## amorphous InGaZnO4 (cooled at 3 K/ps), Zn atom (bonded to 5 O; 2.42 Å from the defect) at interstitial H (charge +1; as a hydroxyl; nearest metals Zn at 2.3 Å, Ga at 2.4 Å, Zn at 2.4 Å, In at 2.6 Å and Zn at 2.7 Å)
LAK on r2SCAN geometries results
remark: such values missed their lab check; a learned potential made the glass
nuclear quadrupole coupling constant C_Q of ⁶⁷Zn: -28.5 MHz